DFT results

amorphous InGaZnO_x (In/Ga/Zn molar ratio 1/2/1), O atom (bonded to 1 In, 2 Ga and 1 Zn; 2.49 Å from the defect) at an O vacancy (charge 0; the missing O was bonded to 1 Ga and 3 Zn; nearest metals Zn at 1.5 Å, Zn at 1.6 Å, Zn at 1.6 Å, Ga at 2.7 Å and In at 3.5 Å)
functional: LAK on r²SCAN geometries
remark: such values missed their lab check; a learned potential made the glass; the sign means little, as η is near 1
nuclear quadrupole coupling constant C_Q of ¹⁷O: -2.55 MHz

B-Nb2O5 (space group #15), substitutional germanium on the niobium site, Δμi = 0 for all elements, relative to the elemental phases
functional: rev-vdW-DF2 with HSE06 band edges
remark: not checked against measurements
defect formation energy at mid-gap: 5.36 eV
equilibrium charge state for a mid-gap Fermi level: -1 e

HF-mediated Ga–Sb bond scission in the GaSb model cluster Ga(OH)2(H2O)-SbH2 in water, plus 3 explicit H2O, etchant conc. 1 M, route beginning with attachment of the incoming group to the metal
functional: ωB97M-V/SMD//B3LYP-D4
remark: this method missed its lab check; includes the metal's uptake of water; the metal may hold too few waters
free energy of the pre-reaction complex with respect to the isolated reactants at 25 °C: -3.9 kJ/mol
Gibbs energy of the first transition state relative to the separated reactants (Ga-F forms, Ga-O breaks and 3 H transfers, 25 °C): 24.5 kJ/mol
ΔG of the first intermediate (bond unbroken, new non-aqua ligand on the metal) vs. separated reactants at 25 °C: -29.3 kJ/mol
G_rel(TS2) at 25 °C (Ga–Sb bond rupture, isolated reactants = 0): 76.8 kJ/mol
Gibbs energy of the second intermediate relative to the separated reactants (with the bond broken and a new group other than water on the metal, 25 °C): 73.2 kJ/mol
free energy of the H-transfer transition state TS3 relative to the isolated reactants at 25 °C: 79.5 kJ/mol

α-cristobalite SiO2 (101) with silanol number αOH = 4.9 nm⁻² (single silanols), C atom (in CH4AlO; bonded to 3 H and Al) of the adsorbed product of the step O-AlMe2* + H2O → O-AlMe(OH)* + CH4 (earlier: AlMe3 monomer binds at O-H and loses Me as CH4), at a coverage of 0.61/nm²
functional: r²SCAN+rVV10
remark: the product may have lower forms
d(C–H): 1.09 Å
d(C–Al): 1.94 Å
vertical distance above the highest heavy atom of the adsorbate-free surface: 2.3 Å

one platinum atom on an unsupported 1H-MoS2 monolayer with a pair of sulfur vacancies stacked directly above one another in the two faces
functional: HSE06+rVV10 on r²SCAN+rVV10 geometries
remark: the same calculation in r2SCAN+rVV10 missed its lab check
Eb at the lowest-energy site, relative to the free atom (positive = bound): 5.37 eV
energy at the penetration transition state, referenced to the free atom: -2.72 eV
relative energy of the deepest site (zero: adatom on pristine sheet): -2.49 eV
relative energy of the pass-through transition state (zero: adatom on pristine sheet): 0.16 eV

gaseous AlH3, name: aluminium trihydride
functional: r²SCAN-D4//ωB97X-D3(BJ)
remark: not checked against measurements
VEA: 0.40 eV
adiabatic electron affinity EA_ad: 0.56 eV
anion vertical detachment energy: 1.10 eV

GaN(0001) with H background coverage around the reaction site, reaction NH2* + H* → NH* + H2(g) (elimination from an adsorbed fragment; the group's H leaves with the other site's H) at two neighbouring top atoms (Ga-NH2 and Ga-H), 0.75 ML H coverage, 1.05 nm² surface cell
functional: transition-state theory on RPBE//r²SCAN+rVV10
remark: not checked against measurements; the surface rearranged as it relaxed
log10(k/s⁻¹) at 700 °C: 4.6
log10(k/s⁻¹) at 900 °C: 6.1
log10(k/s⁻¹) at 1100 °C: 7.2

h-BN, boron vacancy, at the measured lattice, charge -2, spin 1/2, about Cs symmetry, nucleus: N with 3 B at 1.43 to 1.61 Å, part of the defect, 2.97 Å from the atom with the most spin
functional: DD-PBE0 on HSE06 geometries
isotropic part of the nitrogen-14 hyperfine tensor: -0.99 MHz
axial part b of the ¹⁴N hyperfine interaction (A∥ = a_iso + 2b): -0.12 MHz
¹⁴N quadrupole coupling constant e²qQ/h: -3.00 MHz
Voronoi spin population of the atom: -0.001 electrons

Heusler LiAg2In (space group Fm-3m), averaged over orientations, single crystal with fully diffuse surfaces
functional: RPBE + a Boltzmann size-effect model
remark: not checked against measurements; its bulk resistivity comes from a calculation that missed its lab check
square-wire resistivity at 295 K and 5 nm linewidth: 28.4 micro-ohm cm
square-wire resistivity at 295 K and 10 nm linewidth: 18.6 micro-ohm cm
square-wire resistivity at 295 K and 20 nm linewidth: 13.6 micro-ohm cm
square-wire resistivity at 295 K and 50 nm linewidth: 10.7 micro-ohm cm

freestanding HfO2 membrane with (111) faces and 2 cation layers, derived from the polar oIII polymorph (Pca2_1), spontaneous polarization along c, positive termination takes up 1 OH⁻ and negative termination 1 H⁺, both per 45 Å²
functional: one-shot HSE06 on r²SCAN+rVV10 orbitals and geometries
remark: not checked against measurements; sensitive to the arrangement of H; the k-mesh can miss a band edge
ionization potential of the positively poled surface: 7.82 eV
IP on the negative side of the polarization: 7.05 eV
Eea (positively polarised face): 2.11 eV
E_vac − E_CBM at the negative polar face: 1.33 eV
calculated VBM–CBM gap (counting any surface states): 5.71 eV

gaseous WO2(OtBu)2
functional: PBE0-D3(BJ)
total dipole moment: 4.67 D
orbital energy of the HOMO: -8.36 eV
calculated HOMO-LUMO separation: 7.49 eV
E_ZPVE: 678.3 kJ/mol
standard molar entropy at 298 K: 552 J/(mol K)
calculated harmonic wavenumber of the strongest IR absorption band: 999 cm-1

amorphous InGaZnO_x (In/Ga/Zn molar ratio 5/1/6), O atom (bonded to 2 In, 1 Ga and 1 Zn; 3.26 Å from the defect) at an O vacancy (charge 0; the missing O was bonded to 2 In and 1 Ga; nearest metals Ga at 1.5 Å, In at 1.8 Å, Zn at 3.2 Å, In at 3.3 Å and Zn at 3.4 Å)
functional: LAK on r²SCAN geometries
remark: such values missed their lab check; a learned potential made the glass; includes a lasting rearrangement of the glass
nuclear quadrupole coupling constant C_Q of ¹⁷O: 3.53 MHz

orthorhombic AgCa2Pd2 (space group #71), r²SCAN geometry, a < b < c setting
functional: LAK + Boltzmann transport with a constant relaxation time
remark: the same calculation in r2SCAN missed its lab check on Hall coefficients for a constant mean free path
ordinary low-field Hall coefficient RH for B ∥ a at 295 K (negative for electrons): -2.36 ×10⁻¹⁰ m³/C
ordinary low-field Hall coefficient RH for B ∥ b at 295 K (negative for electrons): -4.03 ×10⁻¹⁰ m³/C
low-field ordinary Hall coefficient RH at 295 K for B ∥ c: -1.19 ×10⁻¹⁰ m³/C
ordinary Hall coefficient R0 in the weak-field limit at 295 K, averaged over directions (negative for electron-like carriers): -2.53 ×10⁻¹⁰ m³/C

HfF4(100) plus one HfF4 unit, reaction Hf(TMEDA)* + 4 F* → HfF4(TMEDA)(g) (TMEDA = tetramethylethylenediamine) at the added Hf atom (originally bonded to 6 F), in-plane supercell area: 1.52 nm2
functional: r²SCAN+rVV10
remark: not checked against measurements
energy to desorb the etch product: 2.99 eV

hexagonal CdNa2Sn (space group #194), crystal structure from r2SCAN
functional: LAK
remark: its Fermi surface is small, so slight doping could change this greatly
specific Sharvin conductance, (0001) plane: 0.00897 ×10¹⁵ S/m²
specific Sharvin conductance, (10-10) plane: 0.0251 ×10¹⁵ S/m²
specific Sharvin conductance, (11-20) plane: 0.0251 ×10¹⁵ S/m²
specific Sharvin conductance, (10-11) plane: 0.0236 ×10¹⁵ S/m²

the gas-phase dissociative electron attachment e⁻ + GaO → Ga + O⁻
functional: ωB97M-V//ωB97X-D3(BJ)
remark: not checked against measurements
0 K thermochemical limit for the reaction: 2.55 eV